Calculated properties

surface-bound SiH on silicon-terminated tetragonal WSi2(112) was studied in r2SCAN+rVV10//rev-vdW-DF2 (remark: the same calculation in rev-vdW-DF2 missed its lab check), where its formation energy ΔEf with respect to gaseous SiH4 and H2 equals -0.36 eV.
Within RPBE//rev-vdW-DF2, TaHCp2(NH) adsorbed on N-terminated ε-TaN(10-11) (remark: the same calculation in rev-vdW-DF2 missed its lab check) is found to have an energy of formation from Ta(s), CH4(g), NH3(g) and H2(g) of 10.78 eV.
atomic O adsorbed on Si-terminated MnP-type RhSi(011) (axes b < a < c) was studied in rev-vdW-DF2 (remark: this method missed its lab check), where its formation energy ΔEf with respect to gaseous H2O and H2 equals 0.15 eV.
Within hybrid DFT (HSE06), one added water molecule (whole or as two hydroxyls) in amorphous Ga-Zn oxide (Ga:Zn = 1:1) (at a site beside a void where it rests at charge 0 as two hydroxyls, with O bonded to Zn at 1.96 Å, Zn at 2.02 Å, Zn at 2.14 Å, and O bonded to Zn at 1.95 Å, Zn at 1.99 Å, Zn at 2.35 Å, Fermi level at the conduction band minimum, against water vapour) (remark: a learned potential made the glass; not checked against measurements, and a related check on crystals missed; without dispersion; one site in one model) is found to have an E^f (q = 0) of -0.29 eV.
Within RPBE//rev-vdW-DF2, BCl on the (111) surface of rhodium (remark: the same calculation in rev-vdW-DF2 missed its lab check) is found to have a formation energy relative to BH3(g), HCl(g) and H2(g) of -2.32 eV.
Ga_Al point defect close to the interface of amorphous Al2O3 on amorphous InGaZn4O7 (0.9 Å into the amorphous Al2O3 from interface 1, at a site bonded to 4 O, Fermi level at the VBM of amorphous InGaZn4O7, against α-Ga and fcc Al) was studied in hybrid DFT (HSE06) (remark: one site in one model; a hybrid's energy for a metal is a doubtful reference; not checked against measurements), where its defect formation energy E_f for q = 0 equals 2.85 eV.
N on O's site in amorphous In-Ga-Zn oxide (In:Ga:Zn = 2:2:1) (at an O site originally bonded to Zn at 1.91 Å, In at 2.14 Å, In at 2.18 Å, In at 2.25 Å, Fermi level at the conduction band minimum, against ½N2 and ½O2) was studied in hybrid DFT (HSE06) (remark: a learned potential made the glass; not checked against measurements, and a related check on crystals missed; one site in one model), where its E^f (q = +1) equals 5.81 eV and its E^f (q = -1) equals 4.37 eV.
Within HISS, O-site N in amorphous In-Zn mixed oxide ([In]:[Zn] = 1:2) (O site, pre-defect bonds 1.95/2.03 Å to Zn and 2.12/2.51 Å to In, EF = EC, vs. ½N2 and ½O2) (remark: a learned potential made the glass; not checked against measurements, and a related check on crystals missed; one site in one model) is found to have an E^f (q = -1) of 4.14 eV.
Within r2SCAN+rVV10//rev-vdW-DF2, CF3C(O)CC(O)O adsorbed on Cu(111) (remark: the same calculation in rev-vdW-DF2 missed its lab check) is found to have an energy of formation from H2O(g), CH4(g), HF(g) and H2(g) of 8.53 eV.
CCHCO on the (0001) surface of cobalt was studied in optB88-vdW//rev-vdW-DF2 (remark: the same calculation in rev-vdW-DF2 missed its lab check), where its formation energy relative to CH4(g), H2O(g) and H2(g) equals 4.12 eV.
Within HSE06 (relaxed in HSE06), a water molecule taken up intact or as two OH groups by an amorphous oxide of indium, gallium and zinc in the atomic ratio 1:3:6 (at a site beside a void where it rests at charge 0 as two hydroxyls, with O bonded to Zn at 1.95 Å, Zn at 1.99 Å, Ga at 2.29 Å, and O bonded to Zn at 1.95 Å, Zn at 2.02 Å, Fermi level at the conduction band minimum, against water vapour) (remark: a learned potential made the glass; not checked against measurements, and a related check on crystals missed; without dispersion; one site in one model) is found to have an E^f (q = 0) of -0.54 eV.
Within DFT (r2SCAN), one N atom replacing one O atom in amorphous In-Ga-Zn oxide (In:Ga:Zn atomic ratio 2:1:1) (at an O site with original bond lengths of 1.83 and 1.88 Å (Ga–O) and 2.12 Å (In–O), EF at the CBM, relative to ½N2 and ½O2) (remark: a learned potential made the glass; not checked against measurements, and a related check on crystals missed; one site in one model) is found to have an E^f (q = +1) of 5.13 eV and an E^f (q = -1) of 4.14 eV.